Relaxed structures from a DFT study of the aqueous cleavage of the Zn-Se bond of Zn(OH)(H2O)2-SeH (a cluster model of ZnSe) by acid hydrolysis with H3O⁺; 3 further explicit waters, hydrolysis

They can include metastable forms and fragments. Learned potentials proposed many of the starting structures.

The reactants' complex (15 H, 7 O, 1 Se and 1 Zn atoms, charge +1, singlet), relaxed in B3LYP-D4 in a continuum of water:
24
pbc="F F F"
O -1.393 -0.407 2.443
Zn -0.866 1.053 1.085
O 1.163 0.668 1.122
O -1.432 0.007 -0.576
Se -1.532 3.325 1.281
O 0.349 -2.053 -0.732
O -0.357 1.511 -2.582
O 1.795 0.179 -1.457
O 0.738 -1.962 1.967
H -1.476 -0.099 3.36
H 1.296 -0.207 1.547
H 1.499 0.552 0.193
H -1.17 0.532 -1.373
H -0.911 -0.834 -0.647
H -2.86 3.078 0.691
H 1.013 -1.432 -1.111
H 0.279 -2.794 -1.352
H 0.637 -2.219 1.019
H -0.598 1.415 -3.517
H -0.423 2.462 -2.395
H 2.662 0.341 -1.859
H 1.142 0.704 -1.977
H 1.13 -2.719 2.428
H -0.682 -1.102 2.44

The products' complex (15 H, 7 O, 1 Se and 1 Zn atoms, charge +1, singlet), relaxed in B3LYP-D4 in a continuum of water:
24
pbc="F F F"
O -1.935 -0.277 1.654
Zn 0.077 -0.586 1.099
O 0.176 1.414 0.646
O 2.159 -0.725 0.784
Se -2.722 1.599 -0.983
O 2.163 1.094 -1.22
O -0.335 -1.682 -0.589
O -0.078 0.18 -2.507
O 0.317 -1.667 2.825
H -2.479 -1.079 1.711
H 0.919 1.572 0.016
H -0.648 1.635 0.136
H 2.471 -1.622 0.582
H 2.394 -0.166 0.003
H -2.778 3.036 -0.659
H 1.49 0.81 -1.882
H -2.371 0.299 0.974
H 2.809 1.646 -1.686
H -0.257 -1.088 -1.387
H -1.24 -2.035 -0.611
H -0.808 0.782 -2.226
H -0.232 -0.003 -3.447
H -0.299 -1.469 3.55
H 1.206 -1.669 3.217

The products' complex (15 H, 7 O, 1 Se and 1 Zn atoms, charge +1, singlet), relaxed in B3LYP-D4 in a continuum of water:
24
pbc="F F F"
O -1.449 0.652 0.968
Zn 0.521 -0.026 0.499
O -0.113 -2.036 0.288
O 0.204 0.32 -1.582
Se -1.453 3.56 -0.626
O -1.279 -1.918 -2.184
O 0.866 -0.282 2.596
O 1.211 1.979 0.573
O 2.521 -0.675 0.123
H -1.602 1.507 0.482
H -0.618 -2.155 -0.553
H -0.699 -2.339 1
H -0.288 1.154 -1.688
H -0.372 -0.384 -1.963
H -1.374 3.076 -2.018
H -1.008 -2.529 -2.887
H -2.142 0.049 0.654
H -2.244 -1.847 -2.262
H 1.43 -1.038 2.83
H 0.056 -0.392 3.122
H 1.368 2.301 1.475
H 0.499 2.568 0.204
H 3.2 -0.034 0.392
H 2.768 -1.508 0.557
